Within DD-RSH-CAM, Cr at an interstitial site (Cr_i) in triclinic Ge4SeS3 (space group P-1, triclinic) (an ordered alloy) (remark: a lower state may be missing; a less sure level; this method missed its lab check on levels) is found to have a zero-phonon line for electron capture in charge state +2 of 0.81 eV.
gaseous Ru(SiH2ClO)ClF4 was studied in ωB97M-V//ωB97X-D3(BJ) (remark: spin-contaminated; a species has a lower, rearranged form), where its multiplicity of the most stable spin state equals 3.
Ru on Sc's site at the antiphase boundary on (111) in Al3Sc (space group Pm-3m) (with a shift of 1/2[1-10], relative to its site in the bulk) was studied in r²SCAN (VASP) (remark: not checked against measurements; the reference site may not be converged; a lower structure may be missing), where its site energy at 1.2 Å from the fault center with 11 Al and 1 Sc neighbors equals -1.000 eV, its segregation energy at a site with 12 aluminum neighbours, 3.5 Å from the fault centre equals -0.107 eV, its segregation energy at a site with 12 aluminum neighbours, 5.9 Å from the fault centre equals 0.034 eV and its segregation energy at a site with 12 aluminum neighbours, 8.3 Å from the fault centre equals -0.129 eV.
The ligand transfer F* + Ga(CH3)3 → CH3* + GaF(CH3)2, which hands CH3 to a top Mg atom (originally bonded to 5 F) on (110)-oriented MgF2 surface (1.58 nm² cell) was studied in rev-vdW-DF2//r²SCAN+rVV10 (remark: not checked against measurements), where its adsorption energy before reaction (negative if bound) equals -0.76 eV.
The etch step (*Si)2(*SiF)GeF + HF(g) → (*Si)2GeF2 + *SiHF (HF breaking the Ge-Si dimer bond) on Si0.5Ge0.5(100)-(2×1), with one F on each dimer atom (at a site where one Ge atom starts bonded to F at 1.74, Si at 2.40, Si at 2.41, Si at 2.46 Å, 1.22 nm² cell) was studied in RPBE//r²SCAN+rVV10 (remark: r2SCAN+rVV10 missed its lab check on barriers; one random arrangement of the alloy), where its forward activation barrier starting from the adsorbed reactant equals 1.56 eV.
Within r²SCAN+rVV10, the band of the bend of CH bonded to two C and Rh (the 5th highest in wavenumber of 6 such; 2 modes per cell) at the reacting site after the step RuCp2 → Ru(C5H5)* + C5H5* on pristine Rh(111) (1.0 nm² cell) (remark: such values missed their lab check in r2SCAN+rVV10; the product may have lower forms) is found to have an intensity-weighted average harmonic wavenumber of 890 1/cm.
An Al atom (bonded to 4 As at 2.44 to 2.47 Å; 3.2 Å from the defect's centre; 3.5 Å into the Al0.25Ga0.75As from the interface) at interstitial H (charge +1; 5.6 Å into the Al0.25Ga0.75As from the interface) in a stack of Al0.25Ga0.75As/GaAs(001) with the Al0.25Ga0.75As coherently strained to the substrate was studied in HSE06 ΔSCF (remark: atoms' shifts narrowly missed their lab check; one small model of the interface; the alloy is an ordered stand-in; the frozen core made Al's shifts 12% off in test molecules), where its Al 2p CLS vs. the mean BE in the defect-free Al0.25Ga0.75As interior equals 0.32 eV.
A C atom (in CHO2; bonded to H and 2 O) of reacted HCOOH (split into CHO2 (on Hf) and H (on O)) on hydroxylated monoclinic HfO2(001) surface (7.6 bridging OH/nm²) (coverage 0.95 per nm²) was studied in r²SCAN on r²SCAN+rVV10 geometries (remark: other products may be lower), where its ground-state partial charge on C from Bader analysis equals 1.68 e.
Within rev-vdW-DF2, the formation of Al(CH3)2* and H* from AlH(CH3)2* on the Al/Ni-terminated NiAl(110) slab with CH2CHCH2 preadsorbed at a surface density of 3.2 nm⁻² (0.94 nm² cell) (remark: this method missed its lab check on clean surfaces' barriers) is found to have an activation energy from the adsorbed reactant of 0.28 eV, an E_TS relative to the gas-phase reactant of -1.46 eV and a ΔE_a,app (covered − clean), with gas-phase reference states of 0.26 eV.
An In atom (bonded to 4 O and 1 H; to 5 O without the defect; 2.09 Å from the defect) at an O vacancy with one H 3.7 Å away (charge -1; as H on metal; the missing O was bonded to 1 In and 2 Zn; the metals nearest to the vacant site are In at 1.7 Å, Zn at 1.8 Å, Zn at 1.9 Å, Zn at 2.5 Å and Zn at 3.2 Å) in InGaZnO4 in a low-density amorphous state at 5.24 g/cm³ was studied in LAK on r²SCAN geometries (remark: such values missed their lab check, which had only other elements; a learned potential made the glass; metals trap two of the electrons, and in HSE06 such forms are almost never as stable as charge +1), where its ¹¹⁵In C_Q equals -223 MHz.
Within r²SCAN on HSE06 geometries, interstitial Ru in α-Al2O3 (space group R-3c) (charge +1, spin 1/2, about Ci symmetry) is found to have a spin population summed over all Al atoms of 0.00 electrons, a spin population summed over all O atoms of 0.24 electrons and a spin population summed over all Ru atoms of 0.76 electrons.
Within PBEsol ΔSCF on r²SCAN geometries, As on Ge's site next to Sb on Ge's site in diamond-cubic Ge (space group Fd-3m) (at the measured lattice, charge 0, atom: As with 5 Ge at 2.43 to 3.14 Å, part of the defect) (remark: such values missed their lab check; one k-point can split like atoms by about 0.3 eV; less sure, as charge may have moved towards the hole) is found to have an As 3d core-level binding energy shift relative to substitutional As on the Ge site in charge state +1 of -1.09 eV.
Within LC-ωPBE-D3(BJ)/SMD//B3LYP-D4, Si–O scission by 2 HF(aq) in the Si(OSiH3)(OH)F-OSiH3 cluster representing SiO2 (3 further explicit waters, etchant at 1 mol/L, its parts already together, associative path) (remark: this method missed its lab check; the change with temperature is unreliable) is found to have a log10 of the per-bond transition state theory rate in s⁻¹ at 80 °C with 1 M preformed etchant complex of 3.2.
An O atom (bonded to 2 Zn at 1.88 Å and 1 In at 2.09 Å; 2.9 Å from the defect's centre; 1.2 Å into the amorphous InGaZnO4 from the interface) at an O vacancy with added H (charge +1; 0.1 Å into the amorphous SiO2 from the interface) in a stack of simulation model 2 of a non-crystalline SiO2 layer over non-crystalline InGaZnO4 was studied in HSE06 ΔSCF (remark: atoms' shifts narrowly missed their lab check; one small model of the interface; includes a wider rearrangement of the stack), where its defect-induced shift in the O 1s binding energy of the same atom equals 0.27 eV.
Within PBEsol on r²SCAN geometries, a Bi dopant on a Ta site (Bi_Ta) in hexagonal tantalum disilicide (space group P6222, hexagonal) (remark: not checked against measurements) is found to have a solution energy of Bi relative to bulk Bi and bulk Ta of 6.44 eV.
Within RPBE, Zr on Ta's site next to a vacancy of Ta in Ta (space group Im-3m) (in the lowest form on its migration path) (remark: the same calculation in PBEsol missed its lab check) is found to have a lowest eigenvalue of the elastic dipole tensor (positive for lattice expansion) of -8.4 eV, a P_2, elastic dipole tensor eigenvalue with P_1 ≤ P_2 ≤ P_3 (positive for expansion) of -3.3 eV and a highest principal component of the elastic dipole tensor, P_max (positive for expansion of the host) of -3.3 eV.
Hf on Al's site next to Hf on Al's site in wurtzite AlN (space group P63mc) (in its lowest form at each charge) was studied in DD-r²SCAN (remark: the spin is unsure; not checked against measurements), where its algebraically smallest eigenvalue of P_ij, the elastic dipole tensor, in the 0 charge state (positive if the crystal expands) equals 16.5 eV, its P_2 (q = 0), elastic dipole tensor eigenvalue with P_1 ≤ P_2 ≤ P_3 (positive for expansion) equals 25.2 eV and its highest principal component of the elastic dipole tensor, P_max (charge state 0, positive for expansion of the host) equals 33.3 eV.
the reaction MoO2Cl2* → MoO2Cl* + Cl* on Mo(321) precovered with 12.6 NH per nm² (1.11 nm² cell) was studied in harmonic transition-state theory on rev-vdW-DF2 (remark: this method missed its lab check on clean surfaces' barriers; a bond is so stretched that an adsorbate may be little more than its pieces; it may split as it lands; the saddle has no imaginary mode on a rigid slab; may be too fast, as any rise to the separated fragments isn't counted), where its log10 k_fwd (s⁻¹) at 200 °C equals 11.9, its log10 k_fwd (s⁻¹) at 300 °C equals 12.0 and its log10 k_fwd (s⁻¹) at 400 °C equals 12.0.
Within HSE06, wurtzite AlN with Ga on 4.17% of the cation sites and Gd on 4.17% of the cation sites (stress-free, one quasi-random Al44Ga2Gd2N48 cell) is found to have a κ_⊥ (static, perpendicular to c, fixed strain) of 8.18 and an ε_33^S (static) of 9.67.
Within r2SCAN, C on O's site with added H near the interface of amorphous SiO2 on β-Ga2O3(-201) (3.2 Å into the β-Ga2O3 from interface 1) (remark: one site in one model; includes a wider rearrangement of the stack; not checked against measurements) is found to have a dissociation energy for release of a free H atom, defect charge q = +3 in both initial and final states of 3.96 eV and a dissociation energy for release of a free H atom, defect charge q = +2 in both initial and final states of 2.47 eV.
Within r²SCAN+rVV10, the reaction Al-O + CH3OH → Al-OCH3 + H-O of one molecule with one Al-O bond in non-crystalline LaAlO3 (at one 1.75 Å bond picked as typical, with the attacked Al bonded to 4 O, and the leaving O to 2 Al and 2 La at angles of 85°, 121° and 126° to the bond) (remark: barely checked against measurements; a learned potential made the glass; other bonds change too; probably about 0.2 eV too low, to judge by coupled cluster on molecules; the search is unsure in glasses with a metal; the attacked bond doesn't fully break; a higher saddle may lie on the way) is found to have an E(TS) − E(free molecule) − E(empty glass) of 2.99 eV.
A substitutional Mg dopant (Mg_C) in cubic diamond (carbon) (net spin 2 μB at charge 0 and 1 μB at charge -1) was studied in HSE06 (remark: such values missed their lab check), where its luminescence band width at 0 K for capture of a hole by the defect with charge -1 equals 0.25 eV.
the reaction Hf(cyclo[CCHCHCHCH])(CH3)2(Cp)* → Hf(CH3)2(Cp)* + cyclo[CCHCHCHCH]* on Hf/N-terminated HfN(100) was studied in optB88-vdW//rev-vdW-DF2 (remark: this method puts whole depositions too far uphill), where its energy change of the surface reaction, each species adsorbed on its own equals 0.35 eV.
interstitial H near the interface of SiO2 on relaxed Si0.75Ge0.25(001) (0.2 Å into the Si0.75Ge0.25 from interface 1, bonded to 2 Si at charge +1, bonded to 1 Si at charge -1) was studied in HSE06 (remark: one site in one model; a metastable level; its depth differs with its charge; this method missed its lab check; includes rebonding), where its vertical charge transition level above the Si0.75Ge0.25 VBM (charge -1 → 0) equals -0.29 eV, its reorganisation energy released in charge state 0 after vertical charge transition from -1 equals 0.75 eV and its offset ΔQ of the potential energy minima in the configuration coordinate diagram, 0/-1 equals 11.1 amu^½ Å.